First-principles data

r²SCAN ΔSCF on r²SCAN+rVV10 geometries predicts that a C atom (bonded to O and 3 C; one of 4 alike) of intact adsorbed Hf(OtBu)4 on monoclinic HfO2(-111) hydroxylated to 2.3 bridged and 2.3 terminal OH groups/nm² (coverage 0.57 × 10¹⁴ cm⁻²) (remark: not checked against measurements) has a core-level C 1s binding-energy shift (relative to C bonded to O and 3 C in gaseous Hf(OtBu)4) of -0.34 eV, an initial-state part of the C 1s shift (relative to C bonded to O and 3 C in gaseous Hf(OtBu)4) of 0.76 eV and a final-state (screening) part of the C 1s shift (relative to C bonded to O and 3 C in gaseous Hf(OtBu)4) of -1.10 eV.